Calculated properties

crystal; space group; system; theory; remark; result
fluorinated anatase TiO2(101), with 10.3 F per nm²; -; reaction TiI* + F* + SiI4(g) → TiI2* + SiFI3(g) at a top Ti atom (originally bonded to 4 O and 2 F), 1.16 nm² cell; HSE06-D3(BJ)//r2SCAN+rVV10; "not checked against measurements; a state may be metastable"; reaction energy of the ligand's uptake -0.04 eV
the reaction NH3* → NH2* + H* on Rh(211) precovered with 1.7 (EtCp) per nm²; -; 1.78 nm² cell; rev-vdW-DF2; not checked against measurements; reaction energy (each species adsorbed separately) -0.42 eV
thermally driven ALD of copper on copper (111) with Cu(C5H7O2)2, HI and H2 dosed in that order; -; doses: 10 Pa for 2 s then 100 Pa for 10 s then 100 Pa for 10 s, with 5 s purges, acac: acetylacetonate; a mean-field microkinetic model on rev-vdW-DF2 (worse than guessing on published processes); "this model missed its lab check; the precursor already loosens a ligand as it lands; the model has no sink for the precursor's carbon, so any that stays limits growth; no sign that the precursor is stable; the precursor may go on decomposing, so the real window may end far lower; by-products leave only because the model's crowding weakens their binding; the window has gaps"; highest temperature of the ALD window (scanned from 50 to 400 °C) 400 °C
trinickel silicide (Ni3Si); Pm-3m; vacancy-mediated migration of Mn, substitutional on the Ni site, paired with V_Ni; optB86b-vdW on r2SCAN geometries; not checked against measurements; solute-vacancy binding energy (positive if they attract) 0.03 eV
bare (100) face of TiN; -; "C atom (in CO; bonded to O, and to Ti of the surface) of the adsorbed product of the step CCTBA → CO* + C11H10Co2O5* (CCTBA dissociates at its Co-C bond), coverage 0.86 × 10¹⁴ cm⁻²"; r2SCAN on r2SCAN+rVV10 geometries; the product may have lower forms; "Bader charge of C (ground state) 0.96 e; Bader charge of C (with the core hole, counting its charge) 0.27 e; adsorbate's gain of Bader electrons with the core hole (which overstates the charge transfer) 1.13"
polar orthorhombic (Pca21) Hf0.5Zr0.5O2 with Li on 6.25% of the cation sites and compensating vacancies on 4.69% of the O sites; -; stress-free, one quasi-random Hf15Zr15Li2O61 cell, uniform polarization reversal through the tetragonal structure; r²SCAN; "the same calculation in r2SCAN+rVV10 missed its lab check; the polar phase is strongly distorted; real films switch at far lower fields"; "intrinsic coercive field from the path's steepest slope (forward) 5.3 MV/cm; intrinsic coercive field from the path's steepest slope (backward) 2.7 MV/cm"
Ru(CH3C(CH)C(CH2)CH3)(CO)3 adsorbed on Al/Ru-terminated RuAl(110); -; -; rev-vdW-DF2; -; "shortest bond from adsorbate Ru to surface Al 2.62 Å; shortest bond from adsorbate Ru to surface Ru 2.73 Å; shortest bond from adsorbate C to surface Ru 2.07 Å; shortest bond from adsorbate C to surface Al 2.38 Å; shortest bond from adsorbate O to surface Ru 2.24 Å; longest Ru-C bond length within the adsorbate 2.07 Å"
the reaction WO2F2* → WO2F* + F* on Si-terminated tetragonal WSi2(112) precovered with 4.8 O per nm²; -; 1.24 nm² cell; harmonic transition-state theory on r2SCAN+rVV10//rev-vdW-DF2; "the same calculation in rev-vdW-DF2 missed its lab check on clean surfaces' barriers; the surface itself rearranges; the barrier may be too high, as the path starts above the reactants' lowest state; the saddle has no imaginary mode on a rigid slab"; "log10 of the forward rate constant in s⁻¹ (200 °C) 6.9; log10 of the forward rate constant in s⁻¹ (300 °C) 7.9; log10 of the forward rate constant in s⁻¹ (400 °C) 8.6; log10 of the backward rate constant in s⁻¹ (300 °C, per site at unit coverages) 3.1"
indium gallium oxide (amorphous, 1 In per 2 Ga); -; hydroxyl's O at interstitial H (charge +1); HSE06 ΔSCF on r2SCAN geometries; "a learned potential made the glass; some sites aren't minima in HSE06; some sites include a lasting rearrangement of the glass"; scatter (1σ) of the core-level O 1s binding-energy shift (over 32 sites) 0.42 eV
hydroxylated hexagonal La2O3(0001) with a surface OH concentration of 10.0 × 10¹⁴ cm⁻²; -; reaction O-H* + TaCl5 → O-TaCl4* + HCl (first ligand exchange), periodic surface cell, 1.20 nm²; HSE06-D3(BJ)//r2SCAN+rVV10; "r2SCAN+rVV10 missed its lab check on barriers; a higher saddle may lie on the way; the saddle covers only a later part of the step; the saddle covers only part of the step; the saddle may be that of another motion"; reverse barrier (from the adsorbed products) 0.05 eV
bare bixbyite In2O3(111); -; O atom (bonded to C, and to 2 In of the surface) of intact adsorbed HCOOH, coverage 0.56 per nm²; HSE06 ΔSCF on r2SCAN+rVV10 geometries; "at best metastable, as a reacted form is lower; a bond of the surface opens"; "core-level O 1s binding energy (from the vacuum level of the adsorbate-free surface, calibrated to one measured line) 535.75 eV; core-level O 1s binding-energy shift (relative to the substrate's own line) 0.85 eV"
boron nitride (BN); F-43m; B on the N site, charge 0, spin 1, about Cs symmetry, nucleus: B with 4 B at 1.59 to 1.74 Å, part of the defect and with the most spin; DD-PBE0 on HSE06 geometries; the ground state is unsure; "isotropic ¹¹B hyperfine coupling a -7.03 MHz; axial ¹¹B hyperfine coupling b (A∥ = a + 2b) -17.4 MHz; quadrupole coupling eQVzz/h of ¹¹B -3.77 MHz; net spin on the atom (in its Voronoi cell) 0.722 electrons"
water-phase oxidation of Si-H in SiH(NH2)2-H, a model cluster for hydrogen-rich nitride or for polysilazane, by H2O2; -; 3 extra explicit H2O, [etchant] = 1 M, multistep oxidation, not the lowest path found; LC-ωPBE-D3(BJ)/SMD//B3LYP-D4; this method missed its lab check; Gibbs energy barrier at 25 °C (largest rise from the reactants or any minimum reached first) 78.5 kJ/mol
gas-phase formation of Mo(OOH)Br3 and HBr from MoBr4 and H2O2 by protonolysis; -; -; PW6B95-D3(BJ)//ωB97X-D3(BJ); the same calculation in ωB97M-V missed its lab check on transition metals' reaction enthalpies; reaction enthalpy at 298 K 10.9 kJ/mol
4-layer stack of GaSe in AbbA CaaC AccA CbbC stacking; -; anion positions in capital letters, lowest atomic plane first; r2SCAN+rVV10; not checked against measurements; "mean electrostatic potential at layer 2's atoms minus layer 1's (from the bottom) 25.6 mV; electron transfer upward from layer 1 to layer 2 -0.72 ×10¹² cm⁻²; mean electrostatic potential at layer 3's atoms minus layer 2's (from the bottom) 0.0 mV; electron transfer upward from layer 2 to layer 3 0.00 ×10¹² cm⁻²; mean electrostatic potential at layer 4's atoms minus layer 3's (from the bottom) -25.6 mV; electron transfer upward from layer 3 to layer 4 0.72 ×10¹² cm⁻²"
aminated monoclinic HfO2(001), with 3.8 bridging NH2 and 3.8 bridging OH per nm²; -; "F atom (in F5W; bonded to W, and to Hf of the surface) of reacted WF6 (split into F5H2NW (with NH2 from the slab, on Hf and O) and F (on Hf)), coverage 0.95 per nm²"; r2SCAN ΔSCF on r2SCAN+rVV10 geometries; "not checked against measurements; the surface is metastable, as it has a lower form; other products may be lower"; "core-level F 1s binding-energy shift (relative to F bonded to W in gaseous WF6) -4.10 eV; initial-state part of the F 1s shift (relative to F bonded to W in gaseous WF6) -2.73 eV; final-state (screening) part of the F 1s shift (relative to F bonded to W in gaseous WF6) -1.37 eV"